When C on O's site in bixbyite In2O3 (Ia-3) (charge +4, C relaxed off the site, like an interstitial beside a vacancy) is calculated with PBEsol (remark: rough, as an atom is too loosely held to be harmonic), the longitudinal spring constant between carbon and its 5th nearest indium atom among the neighbors of its relaxed and initial positions is 0.2 eV/Å².